Simulation summary

According to r²SCAN+rVV10, triclinic C₁₅H₁₅FN₂O₃ [P1̄] has a mean Bader basin volume V_Bader of C of 8.4 Å³, a mean Bader basin volume V_Bader of H of 6.3 Å³, a mean Bader basin volume V_Bader of O of 18.9 Å³, a mean Bader basin volume V_Bader of N of 12.4 Å³ and a mean Bader basin volume V_Bader of F of 15.8 Å³.
According to DFT-r2SCAN, tetragonal CaYAu₄Zn₂ [P4/mmm] has a mean Bader basin volume V_Bader of Ca of 12.0 Å³, a mean Bader basin volume V_Bader of Y of 13.8 Å³, a mean Bader basin volume V_Bader of Au of 25.0 Å³ and a mean Bader basin volume V_Bader of Zn of 15.2 Å³.